compound	symmetry	case	functional	remark	result
O-deficient site (V_O) with added S close to the a-HfO₂/a-Al₂O₃ interface	-	0.1 angstroms inside the Al₂O₃ (amorphous) from interface 1	HSE	one site in one model	total spin moment in charge state +1 1 μ_B; closest-neighbor bond length of the S atom, to Hf, charge state +1 2.467 Å; IAO charge of the S atom, charge state +1 -0.17 e; max. Hirshfeld spin per atom (S, q = +1) 0.71 μ_B
HfZrO4	Pc	Ga on Hf's site next to N on O's site, polar orthorhombic phase, Hf and Zr in alternate (001) planes, charge +2, on the O site with 2 Hf at 2.12 to 2.24 Å and 2 Zr at 2.15 to 2.26 Å, atom: O with 1 N at 1.47 Å, 1 Hf at 2.25 Å and 2 Zr at 2.26 to 2.30 Å, 1.5 Å from the defect	r²SCAN	-	ground-state q_Bader(O) -0.92 e; change in O Bader charge relative to the perfect crystal 0.42 e
•Ge≡O3 defect near the GeO₂/Ge(001) interface	-	3.7 Å into the amorphous GeO2 from interface 2, total charge 0, reaction: Ge• + H2O → Ge-OH + H	LC-ωPBE + transition-state theory with a kT/h prefactor	one path at one site in one model; the released atom ends up bonded, not free; not checked against measurements	log10 of the reverse-reaction rate per second with zero-point vibrational energy correction, 125 °C -6.5; log10 of the reverse-reaction rate per second with zero-point vibrational energy correction, 400 °C 1.7
wurtzite aluminum nitride	-	vacancy–Ga complex (Va_{N}–Ga_{Al}), charge +2, spin 1/2, about Cs symmetry, nucleus: Al with 4 N at 1.88 to 1.89 Å, 3.13 Å from the atom with the most spin	HSE	-	²⁷Al CQ 0.83 MHz; asymmetry parameter η 0.65; N↑ − N↓ in the atom's Voronoi cell 0.004 electrons; PAW-sphere s spin population of the atom 0.001 electrons; Np↑ − Np↓ in the atom's PAW sphere -0.001 electrons
iPrOH adsorbed on Si(100)-(2×1), with one F on each dimer atom	-	molecularly adsorbed at 0.85 per nm²	r²SCAN+rVV10 in VASP	not checked against measurements	adsorption energy, negative when adsorption is favourable -0.68 eV
normal C-O bond in the near-interface region of the SiO₂/4H-SiC(1-100) stack	-	0.4 Å into the amorphous SiO2 from interface 1, total charge 0, reaction: C-O + H2O → C-OH + H-O	r²SCAN+rVV10	one path at one site in one model; may include a change elsewhere in the stack; the products have a lower arrangement; not checked against measurements	EFS relative to neutral site + H₂O(g) 0.67 eV
hexagonal lanthanum oxide	P-3m1	Zr–Ge complex (Zr_{La}–Ge_{La}), charge +2, atom: O with 1 Ge at 1.81 Å, 1 Zr at 2.20 Å and 2 La at 2.55 Å, 1.8 Å from the defect	r²SCAN ΔSCF	such values missed their lab check	O 1s core-level shift relative to the same site in the perfect crystal 1.49 eV; O 1s XPS chemical shift vs. the mean of all oxygen sites in the defect-free crystal 1.62 eV; O 1s initial-state CLS vs. the equivalent site in defect-free bulk 1.11 eV; final-state relaxation contribution to the O 1s BE shift from the perfect-lattice value at the same site 0.38 eV
luzonite-type Ga₃AlAs₄	-	Ba at the Ga position, ordered phase of the alloy	HSE	not checked against measurements	q_max (stable charge states) 1 e; lowest stable defect charge state -1 e
transition state for the gas-phase protolysis reaction SiHClI₂ + HCl → SiCl₂I₂ + H₂	-	singlet reaction channel	ωB97X-D3(BJ)	-	length of the Si-H bond being cleaved 1.67 Å; Mayer bond order of the breaking Si–H bond 0.47; length of the H-Cl bond being cleaved 1.66 Å; Mayer bond order of the breaking H–Cl bond 0.31; Si···Cl separation in the nascent bond 2.45 Å; forming-bond Si-Cl Mayer BO 0.65
amorphous In-Ga-Zn oxide (In:Ga:Zn = 10:1:1)	-	O atom (neighbours In at 2.04 Å (which has 6 O), In at 2.05 Å (5 O), In at 2.11 Å (6 O)), defect-free, quenched sample 5, 1 eV broadening, energy scale calibrated to ZnO's measured peak	r²SCAN with a full core hole	such values missed their lab check; a learned potential made the glass	O K-edge absorption threshold (taken at a cross-section of 0.25 Mb) 531.36 eV; center of gravity of the O K-edge absorption from 528 to 548 eV 538.47 eV; energy of the 1st of 3 peaks in the oxygen K-edge X-ray absorption spectrum 533.2 eV; O K-edge absorption peak energy (2nd of 3 peaks) 537.2 eV; E_peak (O K-edge absorption, peak 3 of 3) 539.2 eV
NbN	P-6m2	C trapped at a vacancy of N, C next to 6 Nb and 2 N, including the vacancy's formation, C taken from CH4 with release of H2, removed N referred to the pure element	r²SCAN+rVV10 on rescaled r²SCAN geometries	not checked against measurements	solution energy without ZPE correction 3.15 eV; heat of solution with the ZPE correction calculated in r2SCAN 2.60 eV
Ni substituting for Si at the (112)[1-10] symmetric tilt grain boundary in C11b WSi2	-	one solute atom per 0.82 nm²	r²SCAN	not checked against measurements; the solute relaxes over 1 Å off that site	segregation energy at the most stable site, relative to a substitutional site in bulk WSi₂ (negative = favorable segregation) -0.95 eV
MoO(OH)Cl₂* + H* → MoOCl₂* + H₂O* step on the (110) facet of tetragonal-phase MoSi₂ with Mo/Si termination	-	-	rev-vdW-DF2	this method puts whole depositions too far uphill	reaction energy with each species adsorbed separately 0.42 eV
Nb on Pt's site in free-standing monolayer 1T-PtS2	-	-	HSE	a charge is only barely stable; such values missed their lab check	(0/-) level relative to the valence band maximum 2.55 eV; (0/-) level's depth below the conduction band minimum 0.14 eV; ε(0/-1) − E_vac -4.47 eV
MoI₄ on the Si-terminated (110) surface of Mo₃Si precovered with 7.4 Cl/nm²	-	periodic surface cell of 1.35 square nanometres	RPBE//rev-vdW-DF2	the same calculation in rev-vdW-DF2 missed its lab check on clean surfaces; the layer rearranges into a higher form than its reference, and a lower one may exist	surface binding energy of the adsorbate, Eb (negative if bound) 0.60 eV
amorphous In-Zn oxide (In:Zn = 2:1)	-	O atom (bonded to 2 In and 1 Zn; to 2 In and 2 Zn without the defect; 3.13 Å from the defect) at an O vacancy holding one H (charge +1; as H on metal; the missing O was bonded to 3 In; nearest metals In at 1.7 Å, In at 2.0 Å, In at 3.3 Å, Zn at 3.5 Å and In at 3.6 Å)	r²SCAN	not checked against measurements; a learned potential made the glass; includes a lasting rearrangement of the glass; without the cell's charged background, about 0.2 eV higher per unit of positive charge; with the core hole its sign may differ	initial-state O 1s core-level binding energy shift relative to the O average in the defect-free film -0.29 eV; initial-state ΔBE(O 1s) vs. the same atom without the defect -0.16 eV
Mo-for-Al substitution at the Σ11 (113) symmetric [1-10] tilt GB in Al₃Sc (L1_2)	-	areal solute density 1/1.11 nm⁻²	GGA-PBEsol	not checked against measurements	Rice-Wang ΔW_sep per solute, no solute migration to a better surface site after cleavage (< 0 embrittling) 0.90 eV
initially bare 4H-SiC(11-20) after adsorption of 29.8 F per nm²	-	removal of one surface atom as SiF3(g), in-plane supercell area: 1.07 nm2	RPBE//r²SCAN+rVV10	not checked against measurements; a rebuilt layer, which a real surface needn't reach; an upper bound	E_rem, lowest value among the sites found, any ligands sourced from the surface -0.71 eV
a-InGaZnO₄ (6.9 OH/nm²)	-	band of the bend of OH bonded to Ga (the higher in wavenumber of 2 such; one mode per cell) at the reacting site before the step O-H* + Si(OEt)4 → O-Si(OEt)3* + EtOH, slab model with a cell area of 1.2 nm²	r²SCAN+rVV10	such values missed their lab check in r2SCAN+rVV10; one small patch, and a learned potential made the glass	harmonic frequency 987 cm⁻¹; ω_harm (D in place of H) 732 cm⁻¹
Al-terminated NiAl(100) with an adlayer of CN	-	periodic surface cell of 1.0 square nanometres	r²SCAN+rVV10//rev-vdW-DF2	not checked against measurements	integral formation energy per adsorbate at 9.0 nm⁻² coverage, vs. CH₄(g), NH₃(g) and H₂(g) 2.43 eV
cubic diamond (carbon)	-	S–N complex (S_{C}–N_{C}), charge +2, spin 1/2, about C3v symmetry, nucleus: N with 3 C at 1.49 Å and 1 S at 1.98 Å, part of the defect and with the most spin	HSE	-	a_iso(¹⁴N) 98.9 MHz; ¹⁴N dipolar HFCC A_dip (A∥ = A_iso + 2A_dip) 28.7 MHz; ¹⁴N nuclear quadrupole coupling constant -2.42 MHz; asymmetry parameter η 0.00; N↑ − N↓ in the atom's Voronoi cell 0.454 electrons; PAW-sphere s spin population of the atom 0.037 electrons
the reaction AlH3(N(CH3)3)* → AlH2(N(CH3)3)* + H* on Ir(111) precovered with 2.5 Me-amd per nm²	-	1.61 nm² cell, Me-amd: N,N'-dimethylacetamidinate	harmonic transition-state theory on r²SCAN+rVV10//rev-vdW-DF2	the same calculation in rev-vdW-DF2 missed its lab check on clean surfaces' barriers; it may split as it lands; may be too fast, as any rise to the separated fragments isn't counted	log10 k_fwd (s⁻¹) at 200 °C 10.9; log10 k_fwd (s⁻¹) at 300 °C 11.3; log10 k_fwd (s⁻¹) at 400 °C 11.7
clean (110) surface of molybdenum	-	Co atom (bonded to 5 C, and to 4 Mo of the surface) of intact adsorbed CoCp2, surface concentration Γ = 0.89 nm⁻²	r²SCAN+rVV10	partly dissociated, with a bond stretched by over 18%	shortest Co–C bond length 1.93 Å; Co-C bond length (max) 2.21 Å; smallest r(Co–Mo) to a substrate atom 2.34 Å; longest Co–Mo bond length to the surface 2.88 Å; perpendicular height above the outermost heavy atom of the adsorbate-free substrate 1.8 Å
freestanding (011)-oriented HfO₂ thin film 8 cation layers thick, cut from the ferroelectric orthorhombic Pca2_1 phase	-	c as the polar axis, unpassivated	r²SCAN+rVV10	not checked against measurements; it may have no barrier to the lower form; only metastable	vacuum level of the positively polarized surface relative to the negatively polarized surface -2.06 eV